| formula | symmetry | system | method | remark | result |
|---|---|---|---|---|---|
| the gas-phase dissociation WOBr4 → WOBr3 + Br | - | - | PBE0-D3(BJ)//ωB97X-D3(BJ) | not checked against measurements | energy required to break the bond at T = 0 K 2.18 eV |
| the gas-phase reaction Si(CH3)3(NHSi(CH3)3) + Si(CH3)(OSiH3)3 → Si(CH3)4 + Si(CH3)3(NHSi(OSiH3)3) | - | second reactant: a molecular model of a methyl; surface modeled: a low-k organosilicate | PW6B95-D3(BJ)//ωB97X-D3(BJ) | not checked against measurements | ΔH_rxn at 298 K -9.1 kJ mol⁻¹ |
| trisilylamine adsorbed on Si(111), with one CH3 on each top Si atom | - | molecularly adsorbed at 0.87 per nm² | r²SCAN+rVV10 | - | E_def(surface) 0.00 eV; adsorbate contribution to the deformation energy 0.01 eV; interaction energy between the deformed adsorbate and the deformed surface -0.39 eV; nonlocal dispersion component of E_ads -0.27 eV |
| subsurface phosphorus occupying an interstitial position in Al(111) | - | 2.0 P atoms/nm², lowest-energy site 2.15–4.3 Å below the surface | r²SCAN+rVV10 on rescaled rev-vdW-DF2 geometries | the same calculation in rev-vdW-DF2 missed its lab check on pure metals; a host atom moved far off its site; metastable, as a structure with a displaced host atom lies lower | E_abs = E(host + P) − E(host) − [E(PH₃, gas) − 3/2 E(H₂, gas)] 1.66 eV; energy relative to the P adatom 2.59 eV |
| bare Mo(110) slab | - | bis(cyclopentadienyl)dihydridomolybdenum adsorbed on a full inhibitor layer of acetylacetone (enol) (bound by Hacac → C5H7O2* + ½ H2; 3.3 per nm²), A = 1.54 nm² per cell | rev-vdW-DF2//r²SCAN+rVV10 | not checked against measurements | molecular adsorption energy (negative if bound) -0.53 eV |
| ion-pair production in the gas phase (e + HfCl(OH) → Hf(OH)⁺ + Cl⁻ + e) | - | - | ωB97M-V//ωB97X-D3(BJ) | not checked against measurements; the spin-orbit correction may lower a closed shell slightly too much; spin-contaminated | thermochemical threshold E_th(0 K) 8.04 eV |
| pseudomorphic Cu/Mo(110) | - | - | RPBE | the same calculation in r2SCAN+rVV10 missed its lab check on wetting | layer 1 addition energy per atom, relative to the equilibrium bulk metal (negative: wets) -0.27 eV; differential formation energy per atom of monolayer 2 (reference: unstrained bulk metal) 0.08 eV; differential formation energy per atom of monolayer 3 (reference: unstrained bulk metal) 0.13 eV; change in surface energy on adding the first monolayer, relative to the bulk metal -0.61 J m-2; E_b per atom at 1 ML vs. free atoms (positive = bound) 3.31 eV; energy of the substrate-capped first monolayer relative to the uncapped overlayer, per film atom 1.13 eV |
| CH₃CH₂CH₃ adsorbed on the Al/Ni termination of NiAl(110) | - | - | rev-vdW-DF2 | this method missed its lab check on binding energies | Gibbs free energy change on adsorption (harmonic) at 200 °C and 10 Pa 0.78 eV; Gibbs free energy change on adsorption (harmonic) at 300 °C and 10 Pa 0.99 eV; Gibbs free energy change on adsorption (harmonic) at 400 °C and 10 Pa 1.20 eV |
| low quartz (silicon dioxide) | - | O interstitial, charge 0, C1 symmetry, local vibrational mode: the 2nd highest of 2, mainly a stretch of Si-O, in a phonon gap | r2SCAN | its lab check passed, but had no case like this; may lie within the host's longitudinal optical band | wave number within the harmonic approximation 891 cm⁻¹ |
| Ru(0001)-(2×2) with 0.25 ML of O in hcp sites | - | C atom (bonded to O and Ru, and to 3 Ru of the surface; one of 3 alike) of intact adsorbed tricarbonyl(1,3-cyclohexadiene)ruthenium, adsorbed at a surface density of 0.99 × 10¹⁴ per cm² | r²SCAN on r²SCAN+rVV10 geometries | - | net Bader charge of the carbon atom in the ground state 0.49 e; q_Bader(C) with the core hole (hole charge included) -0.21 e; change in adsorbate Bader electron population from the ground state to the core-hole state (overestimates electron transfer) 1.08; spread of the C 1s initial-state shifts across like atoms (highest minus lowest) 0.09 eV |
| [Al(NH₂OH)(H₂O)₅]³⁺(aq) | - | octahedral, singlet, ligand bound by 1 O on N, protonated at amine N; ligand, in any protonation state: hydroxylamine | B3LYP-D4/C-PCM with 12 explicit outer waters | - | mean bond length from Al to the ligand's O on N 1.871 Å; average Al–O_w bond distance 1.911 angstrom; n_HB donated to outer-shell waters 11; number of solute–outer water hydrogen bonds with the solute as acceptor 1 |
| O interstitial in amorphous In-Ga-Zn-O (In:Ga:Zn = 1:3:6) | - | where at net charge 0 the defect is a peroxide dumbbell, its two O ends bound to Zn at 1.96/1.98 Å and 2.01/2.07 Å respectively | r2SCAN | a learned potential made the glass; not checked against measurements, and a related check on crystals missed; a single hole may be bound too weakly; one site in one model; includes a lasting rearrangement of the glass | (0/−1) thermodynamic transition level below the conduction band edge 0.96 eV; (0/−1) thermodynamic transition level above the valence band edge 0.58 eV |
| two-atom system of uncharged Ru and Pb in free space | - | spin treatment: unrestricted, state: lowest found | scalar-relativistic MP2 | unlike r2SCAN's | net number of unpaired electrons at 2.4 Å 4 |
| two-atom system of uncharged Rb and Ba in free space | - | lowest electronic state found, head-on collision, vs. center-of-mass energy | scalar-relativistic Hartree-Fock | not checked against measurements | distance of closest approach at 1 eV 3.284 angstrom; distance of closest approach at 3 eV 2.648 angstrom; distance of closest approach at 10 eV 2.119 angstrom; distance of closest approach at 30 eV 1.707 angstrom; distance of closest approach at 100 eV 1.308 angstrom; distance of closest approach at 300 eV 0.980 angstrom |
| bare Co(0001) slab | - | reaction MoCp2H2 → MoH(C5H5)2* + H* (MoCp2H2 = bis(cyclopentadienyl)dihydridomolybdenum), lateral cell area 0.84 nm², under 10 Pa of gas | transition-state theory on rev-vdW-DF2//r²SCAN+rVV10 | this method missed its lab check on sticking probabilities; assumes that the H is carried off; crowded by its periodic images; the adsorbed molecule has a nearly broken bond | log10 of the net rate per site in s⁻¹ at 150 °C, ignoring competing reactions 4.2; log10 of the net rate per site in s⁻¹ at 250 °C, ignoring competing reactions 4.2; log10 of the net rate per site in s⁻¹ at 350 °C, ignoring competing reactions 4.1; log10 of the net rate per site in s⁻¹ at 450 °C, ignoring competing reactions 4.1 |
| fluorinated monoclinic HfO₂(1̄11) surface (18.3 F/nm²) | - | surface Hf atom (bonded to 3 O and 4 F, and to O of the adsorbate; 2.2 Å below the adsorbate-free surface's top heavy atom) beside intact adsorbed RuO4, adsorbed at a surface density of 0.76 × 10¹⁴ per cm² | r²SCAN ΔSCF on r²SCAN+rVV10 geometries | its lab check passed, but had no case like this; the surface is metastable, as it has a lower form; its calibration, in a metal, may not carry over; a bond of the surface opens; less sure for a transition metal in a compound | binding energy E_b of the hafnium 4f7/2 level with respect to the vacuum level of the surface without adsorbates (calibrated to one measured line) 24.83 eV |
| supported W_4 cluster on 1L HfS₂ (1T polytype) | - | lowest-lying isomer found, unreacted with the support | HSE06+D3(BJ)//r²SCAN+rVV10 | the same calculation in r2SCAN+rVV10 missed its lab check; rests on an intact structure that is metastable against reacting with the surface | average adatom–adatom binding energy per atom of the cluster, isolated-adatom reference (positive = attractive) 0.44 eV; average binding energy per atom of the supported cluster, free-atom reference (positive = bound) 4.92 eV; dissociation energy into adsorbed 2-atom and 2-atom clusters 3.83 eV |
| NbN/o-HfO₂/NbN stack in short circuit ((001)-oriented Pca2_1 film, Nb-terminated (111) electrodes) | - | 8 cation planes thick, rock-salt NbN strained to fit the film, abrupt single-domain model, polarization counted from cubic fluorite, at the interface that the polarization points toward | r²SCAN+rVV10 | not checked against measurements | areal number density of film O to electrode Nb contacts 10.2 per nm²; minimum d(O–Nb) across the interface (film O, electrode Nb) 2.09 angstrom; mean separation of film O and electrode Nb atoms in contact across the interface 2.19 angstrom; areal number density of film Hf to electrode Nb contacts 29.3 per nm²; minimum d(Hf–Nb) across the interface (film Hf, electrode Nb) 2.90 angstrom; mean separation of film Hf and electrode Nb atoms in contact across the interface 3.33 angstrom |
| monoclinic Pt₅P₂ | C2/c | - | rev-vdW-DF2 | - | d_min(Pt-Pt) 2.779 angstrom; shortest P-Pt interatomic distance 2.320 angstrom |
| a-InGaZnO₄ (cooling rate 270 K/ps) | - | In atom (bonded to 6 O at 2.09 to 2.38 Å), pristine, quenched model 6 | r²SCAN with semicore states | such values missed their lab check, which had only other elements; a learned potential made the glass | ¹¹⁵In NQCC (C_Q) 206 MHz |
| hydroxylated α-Al₂O₃(0001) surface with 15.3 bridging OH groups per nm² | - | band of the bend of CH bonded to two C and Hf (mixed with the C-C stretch of CH bonded to two C and Hf; the 4th highest in wavenumber of 8 such; 3 modes per cell) at the reacting site after the step O-H* + Hf(MeCp)2Me(OMe) → O-Hf(MeCp)2(OMe)* + CH4, in-plane cell area of 1.4 nm² | rev-vdW-DF2 | not checked against measurements; the product may have lower forms | surface-normal component of the infrared intensity per cell 2.1 km/mol |
| polar orthorhombic (Pca21) ZrO2 with Ce on 6.25% of the cation sites | - | (001) film at -3% biaxial strain, one quasi-random Zr30Ce2O64 cell, uniform polarization reversal through the tetragonal structure | r²SCAN+rVV10 | this method missed its lab check; real films switch at far lower fields | intrinsic coercive field from the maximum slope of the switching path, forward 9.7 MV/cm; intrinsic coercive field for backward switching, from the steepest slope of the energy path 9.4 MV/cm |
| non-crystalline In–Ga–Zn oxide with [In]:[Ga]:[Zn] = 3:1:1 | - | O atom (bonded to 2 In and 1 Ga; 2.65 Å from the defect) at interstitial H (charge -1; as H on metal; nearest metals In at 1.8 Å, Ga at 1.8 Å, In at 3.1 Å, Ga at 3.1 Å and In at 3.4 Å) | r2SCAN | such values missed their lab check; a learned potential made the glass; usually not the lowest form at this charge | oxygen-17 quadrupolar coupling C_Q 4.98 MHz; EFG tensor asymmetry 0.42 |
| tetragonal Pt₂CuIn | P4/mmm | r2SCAN lattice parameters and atomic positions | r2SCAN | - | average Fermi velocity 8.41 ×10⁵ m/s |